Calculated properties

Calculations on tetragonal Ag4Au4Bi (I4/mmm, No. 139) with r2SCAN yield an enthalpy of formation of 0.0 eV per atom.
With r2SCAN, we obtain for monoclinic VW (P2_1/m, No. 11) an optical reflectivity R at 450 nm of 55 %, an optical reflectivity R at 550 nm of 55 %, an optical reflectivity R at 633 nm of 57 % and an optical reflectivity R at 650 nm of 57 %.
With r2SCAN, we obtain for monoclinic C3Ga3Mo4Zr2 (C2/c, No. 15) a Vzz(Zr) of -1.34 ×10²¹ V/m², an EFG asymmetry (Zr) of 0.74, an abs(CQ) for Zr of 5.68 MHz and a highest Zr NQR frequency of 1.57 MHz.
With r²SCAN+rVV10, we obtain for Y3BiP2 (P-3m1) an avg. Im ε_inter for λ from 800 to 2500 nm of 8.2.